| Crystal | Space group | Theory | Result |
|---|---|---|---|
| SrRhPdGa₂ | P4/nmm | r2SCAN | mean Bader charge (Sr) 1.41 e; mean Bader charge (Rh) -1.11 e; mean Bader charge (Pd) -0.74 e; mean Bader charge (Ga) 0.22 e |
| CrHfTaO₆ | P4₂nm | r²SCAN+U | quadrupole coupling size (Hf) 1304 MHz; highest NQR line (Hf) 274 MHz; field gradient Vzz (Ta) -15.2 ×10²¹ V/m²; field gradient's asymmetry (Ta) 0.72; quadrupole coupling size (Ta) 1168 MHz; highest NQR line (Ta) 236 MHz |
| Ba₄MnRuO₈ | Cmmm | r²SCAN+U | Neel temperature 21 K; mean field temperature 66 K; Curie Weiss temperature -98 K |
| La₂C₂Bi | C2/c | r2SCAN | electrons per atom (filled shells, Bi 6s) 1.6; band centre from the Fermi level (filled shells, Bi 6s) -10.26 eV; electrons per atom (filled shells, Bi 6p) 3.7; band centre from the Fermi level (filled shells, Bi 6p) -1.66 eV |
| HfSiSe | P4/nmm | r2SCAN | mean Bader charge (Hf) 1.76 e; mean Bader charge (Si) -0.66 e; mean Bader charge (Se) -1.10 e |
| Pt₂Ag₅Au₅ | C2/m | r2SCAN | plasma frequency 5.78 eV; rms Fermi velocity 9.66 ×10⁵ m/s; resistivity times mean free path 14.9 ×10⁻¹⁶ Ω m²; lowest plasma frequency 5.07 eV; highest plasma frequency 6.54 eV; resistivity times mean free path along best axis 12.4 ×10⁻¹⁶ Ω m² |
| C₁₀H₆F₄I₂N₂S | P1̄ | r²SCAN+rVV10 | distance to the next valence band 0.22 eV |
| TlInBrCl | R3m | r²SCAN+rVV10 shifted to the HSE06 gap | refractive index at long wavelengths 2.29; electronic permittivity 5.25; refractive index at 589 nm 2.50; birefringence at long wavelengths 0.133; birefringence at 589 nm 0.197; onset of direct absorption at 1 per μm 2.44 eV |
| CuHg2GaSe4 | I-42m | r²SCAN+rVV10 | permittivity at 633 nm (ε1) 10; permittivity at 633 nm (ε2) 9.3 |
| CeCl₂F | C2/c | r²SCAN+U | mean Bader basin volume (Ce) 18.7 Å³; mean Bader basin volume (Cl) 29.3 Å³; mean Bader basin volume (F) 15.8 Å³ |
| PdH₆C₄O₄ | P2₁/m | r²SCAN+rVV10 | net moment 0.00 μB/atom |
| RbKTe | F4̄3m | HSE06 | calculated least direct gap 2.98 eV; calculated band gap with spin-orbit coupling 2.63 eV; calculated least direct gap with spin-orbit coupling 2.76 eV |